DFT results

Within DFT (r2SCAN), tetragonal K3TaO8 (space group I-42m, no. 121) is found to have a theoretical band gap of 3.80 eV.
In2Al2As3P (space group P1) was studied in HSEsol, where its theoretical band gap equals 1.63 eV.
Within PBE0, tetragonal KLaTi2O6 (space group P4/mmm, no. 123) (shear strain of +3.6% between the [100] and [001] directions) is found to have a theoretical band gap of 4.07 eV.
Within DFT-PBE, tetragonal BaSrZr2O6 (space group P4/mmm, no. 123) is found to have a theoretical band gap of 3.28 eV.